With r2SCAN with independent particles and HSE06's gap, we obtain for magnesium dimolybdate in P2$_1$/c an abs. coeff. (589 nm) of 0.00 per μm. With an independent-particle absorption spectrum (r2SCAN, shifted to HSE06's gap), we obtain for cubic perovskite caesium cadmium fluoride (gap: HSE06, wavelength: 589, thickness: 500) (remark: on HSE06's gap) an abs. coeff. (589 nm) of 0.00 per μm, a maximum theoretical power conversion efficiency (PCE) of a solar absorber layer 500 nm thick of 0.0 %, a refractive index n (λ = 589 nm) of 1.58, a Δn at 589 nm of 0.000 and a V$_d$ of 72.5.